DFT results

r²SCAN+rVV10 predicts that a (0001) slab of hexagonal Mg<sub>3</sub>Ba (P6<sub>3</sub>/mmc, no. 194) (8.0 Å slab) has a theoretical band gap of 0.00 eV.

PBEsol predicts that a (100) slab of tetragonal barium yttrium tantalate (11.8 Å slab) has a specific surface energy of 1.14 J/m^2.

r2SCAN predicts that an In<sub>Be</sub> center in tetragonal Zn<sub>2</sub>Be<sub>2</sub>STe<sub>3</sub> (P-4m2, no. 115) (substituted fraction x = 1/8) has a cell parameter a of 4.102 angstrom, a c lattice constant of 11.47 angstrom, an average distance from the impurity site to the 4 nearest atoms of 2.754 angstrom and a ΔV<sub>atom</sub>/V<sub>atom</sub> of 3.753 %.

SG4 predicts that a neutral V<sub>Ge</sub> center (site 6 of 8) in triclinic ordered Sn<sub>0.4375</sub>Si<sub>0.0625</sub>Ge<sub>0.5</sub> (P1, no. 1) (supercell size: 32 atoms, reference: pure elements) (remark: doubtful: it includes the strain energy of another functional's geometry) has an E<sub>form</sub> of 1.94 eV.

r²SCAN+SOC predicts that the (110) surface of Cs2TaBr6 (Fm-3m) (7.5 Å film) (remark: doubtful: it includes the strain energy of another functional's geometry) has a specific surface energy of 0.11 J/m^2.

LAK predicts that triclinic Ge<sub>4</sub>Se<sub>7</sub>O (P1, no. 1) (remark: doubtful: it includes the strain energy of another functional's geometry) has a ΔE<sub>mix</sub> vs. P41212 GeO<sub>2</sub> and P41212 GeSe<sub>2</sub> of 41.49 meV per atom.

PBEsol predicts that rhombohedral Pd<sub>2</sub>PtGe<sub>4</sub> (R-3m, no. 166) has a mean density of states in a window of roughly ±0.2 eV centred on E<sub>F</sub> of 0.346 states/eV per atom, a Voigt–Reuss–Hill shear modulus of 28.61 GPa, a polycrystalline Young's modulus (Hill) of 80.03 GPa, a stiffness matrix element C11 of 160.6 GPa, a stiffness matrix element C12 of 127.1 GPa and a stiffness matrix element C13 of 93.07 GPa.

r2SCAN gives the (10-10) surface of SnGe (P63mc) (15.0 Å film, hydrogen-capped) an EA of 4.05 eV.

PET-OMat-S+D3(BJ) (machine-learned potential) gives HfS2 (C2/m) a volume of 21.8 Å³/atom.

HSE06 predicts that a neutral Rh<sub>Sc</sub> center (next to 4 Al, 4 Rh and 6 Sc) in tetragonal AlRh<sub>2</sub>Sc<sub>3</sub> (P4/mmm, no. 123) (supercell size: 24 atoms, reference: pure elements) (remark: doubtful: it includes the strain energy of another functional's geometry) has an E<sub>form</sub> of 0.51 eV.

r2SCAN gives a Pt<sub>Pd</sub> center in hexagonal Au<sub>2</sub>Pd<sub>3</sub>Ca (P6/mmm, no. 191) (16.7% Pt substitution) a mean density of states in a window of roughly ±0.4 eV centred on E<sub>F</sub> of 0.504 states/eV per atom.

LDA predicts that Ge substituting for Ga (site 4 of 4) in Ga4SeS3 (P-6m2) (1 in 24) (remark: doubtful) has a net spin magnetization integrated over the cell of 0.246 Bohr magnetons and a largest local magnetic moment (spin contribution) of 0.035 Bohr magnetons.